compound & space group & case & method & remark & result \\
\hline
Ra2Sn & Fm-3m & neutral Ra vacancy, 24-atom cell & DFT-r2SCAN & - & calculated largest eigenvalue gap in the neighborhood of the Fermi level 0.256 eV; calculated energy separation between the highest filled and lowest empty states 0.000 eV \\
tetragonal SnSr2Sb2 & P4/mbm & - & PET-OMAD-S (machine-learned potential) & - & volume per atom 31.3 Å³/atom \\
rhombohedral Al4NiRh2 & R-3m & (0001)-oriented surface, 20.0 Å slab & SevenNet-l3i5 (machine-learned potential) & - & surface energy γ 1.24 J m⁻² \\
cubic Pt2YMg & Fm-3m & - & DFT-r2SCAN & - & lattice parameter along the a axis 6.689 Å; ρ 11.17 g/cm³; mean distance to the closest neighbouring atom 2.896 Å; minimum nearest-neighbour distance 2.896 Å \\
tetragonal AuNbHf & P4/nmm & (100)-oriented surface, 3.4 Å slab & DFT-HSE06 & - & work function 3.72 eV \\
trigonal Al3Cu3Pt4 & P3m1 & (11-20)-oriented surface, 8.3 Å slab & DFT-PBEsol & - & work function 4.75 eV \\
L21 Fe2MnSi & - & Cr incorporated on the Si sublattice, on 1 of 8 sublattice sites & DFT-r2SCAN & doubtful & substitution energy E_sub 1.71 eV \\
KCuTe & P63/mmc & - & DFT-HSE06 & - & calculated largest eigenvalue gap in the neighborhood of the Fermi level 1.679 eV; calculated energy separation between the highest filled and lowest empty states 1.679 eV \\
monoclinic PtCu3Ni4Co2 & C2 & - & EAM (force field) & - & transverse acoustic velocity vT in polycrystalline form 2.558 km/s; θD from elastic constants 379.5 K \\
tetragonal Ag2Au & I41/amd & neutral Ag monovacancy (next to 8 Ag and 4 Au), 24-atom supercell & DFT-r2SCAN & - & mean outward displacement of first-shell atoms from the defect site -0.032 Å; largest displacement of a host atom 0.076 Å \\
trigonal Cd2MgSe3 & P-3m1 & (10-10)-oriented surface, 10.3 Å slab & DFT-PBEsol & - & surface energy γ 0.73 J m⁻² \\
orthorhombic Au3Pd4 & Immm & (010)-oriented surface, 9.9 Å slab & optB88-vdW & doubtful: it includes the strain energy of another functional's geometry & surface energy γ 1.61 J m⁻² \\
trigonal ordered In0.25Ga0.75N & P3m1 & neutral Ga monovacancy (site 1 of 6), 48-atom supercell & DFT-r2SCAN & - & mean outward displacement of first-shell atoms from the defect site 0.297 Å; largest displacement of a host atom 0.325 Å \\
cubic Pt4LaCa & F-43m & neutral Ca-on-La antisite, 24-atom supercell & r²SCAN+SOC & - & D(E) averaged from about 0.4 eV below to about 0.4 eV above EF 0.581 states/eV per atom \\
tetragonal Al5ZrSc2 & I4/mmm & (100)-oriented surface, 10.2 Å slab & mBEEF & - & work function 3.91 eV \\
tetragonal CuIr2Ta & I4/mmm & (100)-oriented surface, 7.9 Å slab & DFT-r2SCAN & - & surface energy γ 3.01 J m⁻² \\
YZrB4 & P6/mmm & (11-20) surface, 9.6 Å film & DFT-r2SCAN & - & surface energy γ 2.86 J m⁻² \\
monoclinic Hf4Y2C3N3 & P2/m & - & DFT-r2SCAN & - & lattice parameter along the a axis 5.721 Å; lattice parameter b 3.308 Å; c 8.215 Å; ρ 10.36 g/cm³; mean distance to the closest neighbouring atom 2.303 Å; conventional unit-cell parameter β 90.10 degrees \\
trigonal W3TaSe6Te2 & P3m1 & Sb incorporated on the Te sublattice (next to 3 Ta), on 1 of 6 sublattice sites & rVV10 & - & substitution energy E_sub 0.66 eV \\
hexagonal Sn2Zn3Pt2 & P63/mmc & Ag incorporated on the Zn sublattice (9-fold site), on 1 of 18 sublattice sites & DFT-PBEsol & - & D(E) averaged from about 0.4 eV below to about 0.4 eV above EF 0.285 states/eV per atom \\
orthorhombic Hg2ZnCdSTe3 & Amm2 & - & MACE-MPA-0 (machine-learned potential) & - & G_Hill 14.77 GPa; VRH Young's modulus 39.33 GPa; ω_max(Γ) of the simulation cell 208.4 cm-1; mixing enthalpy with respect to Amm2 CdHg3STe3 and Amm2 CdZn3STe3 6.741 meV per atom; Poisson's ratio (Voigt–Reuss–Hill average) 0.332; longitudinal sound speed in the polycrystalline material 3.034 km/s \\
trigonal Sn2In3PtSr3 & P31m & neutral In monovacancy, 27-atom supercell, referenced to the pure elements & DFT-PBEsol & doubtful & defect formation enthalpy ΔHf 1.51 eV \\
tetragonal Al2La3Mg & P4/mmm & (110)-oriented surface, 10.6 Å slab & rev-vdW-DF2 & - & work function 3.12 eV \\
triclinic CsS3 & P-1 & - & DFT-HSE06 & - & heat of formation -0.60 eV/atom \\
orthorhombic Zn2BaO3 & Immm & - & DFT-r2SCAN & - & volume per atom 13.3 Å³/atom \\
Föppl-structure LiO & - & Mg incorporated on the Li sublattice (site 2 of 2), on 1 of 16 sublattice sites & DFT-r2SCAN & - & substitution energy E_sub 0.11 eV \\
monoclinic GaFrS2 & C2/c & (100)-oriented surface, 10.3 Å slab & DFT-r2SCAN & - & valence band maximum below the vacuum level 5.15 eV \\
monoclinic GaIn6P5As2 & Cm & neutral Ga-on-As antisite (site 2 of 2), 42-atom supercell, referenced to the pure elements & rMS-RPBEl & doubtful: it includes the strain energy of another functional's geometry & defect formation enthalpy ΔHf 1.78 eV \\
orthorhombic In2Ni & Fddd & - & DFT-PBEsol & - & heat of formation -0.17 eV/atom \\
TlSe-type In0.5Ga0.5Te & I4/mcm & Hf incorporated on the In sublattice, on 1 of 8 sublattice sites & SevenNet-l3i5 (machine-learned potential) & doubtful: the cell's symmetry or starting geometry may have kept it from a lower structure & substitution energy E_sub 0.72 eV \\
Pt2AuCu2Pd3 & C2/m & - & r²SCAN-L & - & D(E) averaged from about 0.4 eV below to about 0.4 eV above EF 0.896 states/eV per atom \\
tetragonal Zn2CdMgSe4 & I-42m & Br incorporated on the Se sublattice, on 1 of 16 sublattice sites & DFT-r2SCAN & - & substitution energy E_sub 1.36 eV \\